Ta6Mo5Sb [Immm]
functional: r²SCAN
σ_abs/V for a small spherical nanoparticle in water at λ = 400–700 nm: 9.2 μm²/μm³
σ_abs/V for a small spherical nanoparticle in water at λ = 700–1350 nm: 3.2 μm²/μm³

BaBeSiO4 [Cm]
functional: r²SCAN
K/G: 2.85
speed of longitudinal sound waves: 5.84 km/s
shear wave velocity: 2.86 km/s
mean sound speed: 3.21 km/s
T_Debye: 400 K
minimal lattice thermal conductivity (k_min): 1.1 W m⁻¹ K⁻¹

Ba(SH)I [P63mc]
functional: r2SCAN+rVV10
volume per atom: 33.1 Å³ per atom

Pb3EuI8 [R-3m]
functional: r2SCAN+U
site-averaged Eu spin moment (incl. induced contributions): 6.96 μB